Computed values

PBEsol gives Y3CuGa2Al3 (P-62m) an electron-phonon resistivity at 300 K of 44.7 μΩ-cm.
HSE06 predicts that K2TiF6 (Fm-3m) has a formation enthalpy of -3.39 eV per atom.
rVV10 predicts that monoclinic W2Te3Se (Cm, no. 8) has an effective mass of electrons of 0.51 m_0.
M05 gives Ca2HgSSe2 (Cmc21) a calculated smallest valence-to-conduction band gap at the same k-point of 3.651 eV.
r2SCAN predicts that KBeP (P-6m2) has a frequency of the lowest Γ-point optical mode (negative values denote imaginary frequencies) of 132.3 cm⁻¹, an isotropic average of the lattice thermal conductivity tensor at 300 K of 16.34 W/mK, a lattice contribution to the thermal conductivity normal to the c axis at 300 K of 21.43 W/mK, a c-axis lattice thermal conductivity at 300 K of 6.138 W/mK and an average κL at 300 K (isotopically pure) of 16.64 W/mK.
HSE06 predicts that cubic SnCuLa (F-43m, no. 216) has a calculated energy band gap of 0.00 eV.
HSE06 predicts that tetragonal InHfMg2 (P4/mmm, no. 123) has a formation enthalpy of -0.12 eV per atom.
PET-OMat-S (machine-learned potential) gives rhombohedral Zn4MgS4Se (R3m, no. 160) (biaxial ε∥ = +3%, (0001) plane) an atomic volume of 22.3 A^3/atom.
optB86b-vdW predicts that tetragonal Ag2BaSi2 (I4/mmm, no. 139) (in the BaAg2Ge2 lattice) has a N(E) within ~0.2 eV of EF of 0.379 states/eV per atom.
LDA gives tetragonal Zn4MgS5 (I-4, no. 82) an atomic volume of 19.3 A^3/atom.
r2SCAN predicts that CsKAu2F8 (Imm2) (on the lattice of CsRbAu2F8) (remark: without LO-TO splitting) has a highest-frequency Γ mode without LO–TO splitting of 588 cm⁻¹.
HSE06 predicts that monoclinic Hg2ZnCdSe3Te (Cm, no. 8) has a calculated energy band gap of 0.41 eV.
r2SCAN+D3(BJ) predicts that monoclinic GaCl2Br (C2/m, no. 12) (at 6 gigapascals) (remark: without LO-TO splitting) has a highest-frequency Γ mode without LO–TO splitting of 460 cm⁻¹.
PBEsol gives Cu4Zr2Se3S3 (Cm) (-4.5% biaxial strain in the (001) plane, other dimensions held) a frequency of the lowest Γ-point optical mode (negative values denote imaginary frequencies) of 43.32 cm⁻¹.
revTPSS gives hexagonal ZnSc3O (P63/m, no. 176) a N(E) within ~0.2 eV of EF of 1.044 states/eV per atom.
SCAN predicts that 1T-vanadium diselenide (+1.6% biaxial strain parallel to (0001), zero out-of-plane strain) has a magnetic moment of 0.35 μ_B/atom.
TM gives tetragonal Ni4Fe (I4/m, no. 87) an atomic volume of 10.6 A^3/atom.
mBJ gives CsBaCO3F (P-6m2) (remark: doubtful) a hole conductivity effective mass (directional harmonic mean) of 6.748 m_0.
PET-OMat-S (machine-learned potential) gives Pd4Se (P-421c) (-1% biaxial strain in the (001) plane) an atomic volume of 16.1 A^3/atom.
HSE06 predicts that Co2NbSi2 (I4/mmm) (+1.6% biaxial strain in the (100) plane) (remark: without LO-TO splitting) has a highest-frequency Γ mode without LO–TO splitting of 536 cm⁻¹.
PBEsol predicts that hexagonal InMo4GeC2 (P-6m2, no. 187) has a N(E) within ~0.2 eV of EF of 0.518 states/eV per atom, a polycrystalline shear modulus in the Voigt-Reuss-Hill approximation of 95.56 GPa, a Hill-averaged Young's modulus of 248.6 GPa, a single-crystal elastic constant C11 of 317.9 GPa, a single-crystal elastic constant C12 of 126.2 GPa and a single-crystal elastic constant C13 of 165.4 GPa.
PBEsol predicts that orthorhombic Sn5Mg (Cmmm, no. 65) (remark: without LO-TO splitting) has a highest-frequency Γ mode without LO–TO splitting of 152 cm⁻¹.
HISS predicts that tetragonal Cr2NbTa3 (P4/mmm, no. 123) (in the Ta3NbMo2 lattice) has a N(E) within ~0.2 eV of EF of 0.840 states/eV per atom.
HSE06 gives MnPd2In (Fm-3m) (at 5 GPa) a calculated energy band gap of 0.00 eV.